Simulation summary

| Compound | Space group | System | Method | Remark | Result |
|---|---|---|---|---|---|
| reaction Ru(acac)3(g) + SiH3CH3(g) → RuSi(s) + 2 CH2CCCCH2(g) + 6 CO(g) + 19/2 H2(g) | - | acac: acetylacetonate | rev-vdW-DF2 | this method missed its lab check, putting depositions too far uphill | electronic reaction energy 16.11 eV; reaction free energy with each gas at 1 bar (200 °C) 3.18 eV; reaction free energy with each gas at 1 bar (300 °C) 0.98 eV; reaction free energy with each gas at 1 bar (400 °C) -1.24 eV |
| bare (0001)-oriented ruthenium surface | - | Ti atom (in I3Ti; bonded to 3 I, and to 3 Ru of the surface) of reacted TiI4 (split into I3Ti (on Ru) and I (on Ru)), coverage 0.99 per nm² | RPBE ΔSCF on r²SCAN+rVV10 geometries | not checked against measurements; other products may be lower; less sure for a transition metal in a compound | core-level Ti 2p3/2 binding-energy shift (relative to Ti bonded to 4 I in gaseous titanium tetraiodide, after adding the adsorbate-free surface's work function) -3.80 eV |
| bare m-HfO2(-111) surface | - | reaction Hf* + NbCl5(g) → [1 Nb in Hf's place, with 1 Cl adsorbed]* + HfCl4(g) at a top Hf atom (originally bonded to 6 O), 1.31 nm² cell | ωB97M-V//r²SCAN+rVV10 | not checked against measurements | reaction energy of the conversion -1.35 eV |
| β-Si3N4 | - | defect pair of silicon-site phosphorus and nitrogen-site oxygen, charge +1, spin 1/2, on the N site with 3 Si at a mean 1.73 Å, about Cs symmetry, nucleus: P with 3 N at 1.65 to 1.66 Å, part of the defect and with the most spin | HSE06 | this charge is never the stable one; the isotropic part lacks core polarization | isotropic ³¹P hyperfine coupling a 2044 MHz; axial ³¹P hyperfine coupling b (A∥ = a + 2b) 177 MHz |
| Mo(110)/ZrN(001)/Mo(110) stack (bcc Mo, 4 atomic planes of rocksalt ZrN) | - | listed from the bottom up, matched at 6:4:6 surface cells, strained by up to 2%, each crystal's close-packed rows turned from the last one's by 11° then 11° | r2SCAN | an idealized interface | interlayer spacing (between the ZrN and the upper Mo) 2.50 Å; shortest N-Mo distance (between the ZrN and the upper Mo) 2.22 Å; shortest Zr-Mo distance (between the ZrN and the upper Mo) 2.66 Å |
| interstitially incorporated Cu in amorphous TeO2 | - | charge +1, mean over cells | r²SCAN+rVV10 on r²SCAN geometries | not checked against measurements; a learned potential made the glass | barrier to migrate 10 Å from its lowest site 0.93 eV |
| InP (indium phosphide) | #216 | in shear on (110) along [1-10], other stresses relaxed | HSE06 on r²SCAN geometries | on a coarse k-mesh that may miss the band edges | band gap (at r2SCAN's highest stress) 0.00 eV |
| bare (110)-oriented molybdenum surface | - | surface Mo atom (bonded to H and 10 Mo, and to C of the adsorbate; level with the adsorbate-free surface's top heavy atom) beside the adsorbed product of the step Et* → CH2=CH2* + H* (earlier: Et is adsorbed alone), coverage 0.89 per nm² | RPBE ΔSCF on r²SCAN+rVV10 geometries | the product may have lower forms | core-level Mo 3d5/2 binding energy (from the Fermi level, calibrated to one measured line) 227.72 eV; core-level Mo 3d5/2 binding-energy shift (relative to the substrate's own line) -0.18 eV |
| combined attack of HF and H3O⁺ on a Si(OSiH3)3-OSiH3 cluster representing SiO2 with Si–O bond rupture in aqueous medium | - | 3 further explicit waters, etchant at 1 mol/L, its parts already together, associative path | r²SCAN-D4/SMD//B3LYP-D4 | this method missed its lab check | Gibbs energy barrier at 25 °C (largest rise from the reactants or any minimum reached first) 73.2 kJ/mol; log10 of the Eyring rate per bond in s⁻¹ (25 °C, 1 mol/L of preassociated etchant) 0.0 |
| clean Si(001)-(2×1) with one subsurface As atom just below the reaction site | - | reaction Si2H6(g) → Si2H5* + H* (dissociative adsorption) at the two atoms of one dimer (bare Si and bare Si), 2.36 nm² cell | transition-state theory on HSE06-D3(BJ)//r²SCAN+rVV10 | r2SCAN+rVV10 missed its lab check on barriers; a lower path may exist; its electronic state is in doubt | log10 of the rate of crossing the barrier in s⁻¹ (from the gas at 1 Torr, per free site, 400 °C) 3.0; log10 of the rate of crossing the barrier in s⁻¹ (from the gas at 1 Torr, per free site, 600 °C) 2.8; log10 of the rate of crossing the barrier in s⁻¹ (from the gas at 1 Torr, per free site, 800 °C) 2.7; log10 of the rate of crossing the barrier in s⁻¹ (from the gas at 1 Torr, per free site, 1000 °C) 2.7; log10 of the rate constant of crossing the barrier in s⁻¹ (from the adsorbed state, 400 °C) 8.6; log10 of the rate constant of crossing the barrier in s⁻¹ (from the adsorbed state, 600 °C) 9.5 |
| amorphous In-Ga-Zn oxide (In:Ga:Zn = 1:3:2) | - | O atom (bonded to 2 Ga and 1 Zn; 3.12 Å from the defect) at an O vacancy (charge +2; the missing O was bonded to 1 In, 1 Ga and 2 Zn; nearest metals In at 2.4 Å, Zn at 2.5 Å, Zn at 2.8 Å, Ga at 3.0 Å and Ga at 3.3 Å) | LAK on r²SCAN geometries | such values missed their lab check; a learned potential made the glass | quadrupole coupling C_Q of ¹⁷O 4.46 MHz |
| 4H-SiC | P63mc | Hf on C's site, 4H polytype, hexagonal (h) C site, neutral, Hf relaxed off the site, like an interstitial beside a vacancy, 1e20 defects/cm³, averaged over directions | r²SCAN + T-matrix and Boltzmann transport | this method missed its lab check | lattice thermal conductivity at 200 K 133 W/(m K); lattice thermal conductivity at 400 K 81.6 W/(m K); lattice thermal conductivity at 600 K 63.2 W/(m K) |